Au6Ag (space group P4/mmm), Ni substituting for Au (12-fold site), 1 in 24
functional: HSEsol
electronic density of states near the Fermi level (within about 0.4 eV): 0.255 states/eV per atom

In$_{3}$Se$_{4}$ (space group R-3m), nanosheet, 1 monolayer
functional: LDA
formation energy: -0.50 eV atom⁻¹

CsInBr3 (space group R-3), (10-10) surface, 7.0 Å film
functional: HSE06
computed band gap E$_{g}$: 2.00 eV

Hf2MoPd (space group Fm-3m), neutral Pd-on-Mo antisite, 32-atom cell
functional: AM05
electronic density of states near the Fermi level (within about 0.4 eV): 0.627 states/eV per atom

Ag2CuAsO4 (space group P1)
functional: r2SCAN
computed largest spacing between adjacent energy levels near the Fermi level: 0.327 eV
computed HOMO-LUMO gap: 0.327 eV

RbAgHgSe$_{2}$(010) (space group C2/m), 6.6-Å-thick slab
functional: HSE06
computed direct gap E$_{g}$,dir: 1.924 eV

HfPd2In (space group P4/mmm), Mg substituting for In, under +1.6% of biaxial strain in the (001) plane (on the ordered crystal's own axes), 1 in 8
functional: optPBE-vdW
remark: doubtful: it includes the strain energy of another functional's geometry
substitution energy E$_{sub}$: -0.49 eV

SrPt3Si2 (space group P63/mmc), neutral Sr vacancy, 36-atom cell
functional: r2SCAN
average nearest-neighbor outward relaxation at the defect site: -0.021 Å
maximum host-atom displacement: 0.124 Å

GdCo$_{2}$B$_{2}$C(100) (space group I4/mmm), 5.3-Å-thick slab
functional: PET-OMat-S (machine-learned potential)
surface energy per unit area: 2.19 J m⁻²

TlSe-type InGaSe2 (space group I4/mcm), (100) surface, 12.1 Å film
functional: PBEsol
work function φ: 4.96 eV

LuPd2Au2 (space group C2/m)
functional: BEEF-vdW
remark: doubtful: it includes the strain energy of another functional's geometry
formation energy: -0.61 eV atom⁻¹

CaRh$_{3}$Ga$_{2}$ (space group P6/mmm), Pb atom occupying a Ga lattice site, on 1 of 12 sublattice sites
functional: PET-MAD-S 1.6 (machine-learned potential)
substitution energy E$_{sub}$: 1.67 eV

Nb$_{6}$PtAl (space group Pm-3)
functional: PET-OMat-S (machine-learned potential)
VRH shear modulus G: 60.59 GPa
VRH-averaged elastic modulus E: 161.5 GPa
stiffness matrix element C11: 273.6 GPa
stiffness matrix element C12: 104.9 GPa
stiffness matrix element C44: 48.43 GPa
maximum phonon frequency at Γ (simulation cell): 281.1 cm⁻¹

Ru$_{2}$B$_{3}$ (space group P6$_{3}$/mmc), Ge atom occupying a Ru lattice site, on 1 of 16 sublattice sites
functional: PBEsol
substitution energy E$_{sub}$: 4.85 eV

PtNi$_{2}$Ag$_{3}$O$_{6}$ (space group C2/m), neutral Ag monovacancy (site 1 of 2), 36-atom supercell
functional: r2SCAN
average nearest-neighbor outward relaxation at the defect site: 0.112 Å
maximum host-atom displacement: 0.173 Å

Y$_{6}$Si$_{2}$PTe$_{3}$ (space group C2/m), neutral Si monovacancy, supercell size: 36 atoms, reference: pure elements
functional: HSE06
remark: doubtful: it includes the strain energy of another functional's geometry
E$_{form}$: 2.51 eV

WCr$_{2}$, (10-10)-oriented film, ~8 Å thick, outermost Cr replaced by Mo
functional: HSE06
computed band gap E$_{g}$: 0.00 eV

GaAl$_{6}$P$_{6}$Sb (space group Cm), Hg atom occupying an Al lattice site (site 4 of 6), on 1 of 18 sublattice sites
functional: HSE06
computed HOMO-LUMO gap: 0.000 eV

fcc Fe (space group Fm-3m), Al substituting for Fe, 1 in 27
functional: r2SCAN
substitution energy E$_{sub}$: -0.85 eV

La$_{2}$ScZrAs$_{4}$ (space group P2/m), neutral Zr monovacancy, supercell size: 32 atoms, reference: pure elements
functional: PBEsol
E$_{form}$: 4.98 eV

CaZn$_{2}$Al$_{2}$(110) (space group P4/nmm), 4.1-Å-thick slab
functional: HSE06
computed band gap E$_{g}$: 0.00 eV

WPt6Ni (space group P4/mmm), neutral W vacancy, 32-atom cell, from the pure elements
functional: r2SCAN+rVV10
E$_{form}$: 1.34 eV

Ti2TaGe6 (space group C222), (001) surface, 13.5 Å film
functional: HISS
work function φ: 4.23 eV

LaTaO4 (space group Cmc21), C substituting for O (site 1 of 4), 6.25% C
functional: TASK
net magnetic moment of the simulation cell (spin only): 2 μB
largest on-site spin moment: 0.775 μB